Simulation summary

CuMnVO₄ (Cmcm, orthorhombic)
functional: r2SCAN+U+rVV10
enthalpy of formation: -1.94 eV per atom

Ti₂NbAl₅ (I4/mmm, tetragonal)
functional: r2SCAN+DMFT at 600 K with a fixed double counting, paramagnetic
paramagnetic DMFT band gap: 0.0 eV
correlation-induced mass enhancement calculated with DMFT: 1.15
equal-time local moment from DMFT: 1.677 μ_B

Li₂AgF₅ (C2/c, monoclinic)
functional: r2SCAN
cell volume per atom: 11.7 Å^3/atom

TlAsO₂ (Pbcm, orthorhombic)
functional: HSE06
calculated band gap E_g: 3.45 eV

Fe3Ru (P-6m2), no spin
functional: r2SCAN
bulk modulus K: 320 GPa

K2S (Fm-3m)
functional: r2SCAN+rVV10, harmonic
lowest optical phonon frequency ω_opt(Γ) in r2SCAN (< 0 if imaginary): 130 cm-1
frequency of the top phonon branch at Γ at the r2SCAN level, ignoring LO-TO splitting: 176 cm-1
minimum r2SCAN phonon frequency at cell-doubling zone-boundary points (negative if imaginary): 67 cm-1
most negative vibrational frequency with the r2SCAN meta-GGA (0 if all frequencies are real): 0 cm-1
maximum phonon frequency (r2SCAN): 242 cm-1
avg. phonon freq. (DFT, r2SCAN): 130 cm-1

LiCo₂O₄ (C2/c, monoclinic)
functional: r2SCAN+U
crystal density: 4.96 g/cm^3
E_compound − E_competing phases: 7 meV atom⁻¹

CaRu₂As₂ (I4/mmm, tetragonal)
functional: r2SCAN+rVV10
net magnetization: 0.00 μ_B/atom

SnV2O7 (Pa-3)
functional: r2SCAN
remark: not an altermagnet
degree of spin polarisation of a current flowing in the best direction: 0.00 %
maximal altermagnetic spin-splitting energy: 0.00 eV
mean altermagnetic spin-splitting energy ⟨ΔE⟩: 0.000 eV

CaMgSi (Pnma)
functional: r2SCAN
modulus of rigidity: 44 GPa
modulus of elasticity: 104 GPa

FeRhS₄(101̄) (P2₁/c, monoclinic)
functional: r2SCAN
E_vac − E_F: 5.24 eV

TiFeAs (Pnma), double counting: fixed, bands: r2scan, kelvin: 600
functional: r2SCAN+DMFT at 600 K with a fixed double counting, paramagnetic
paramagnetic DMFT band gap: 0.0 eV
long-lived local magnetic moment (DMFT): 1.18 μ_B
equal-time local moment from DMFT: 2.025 μ_B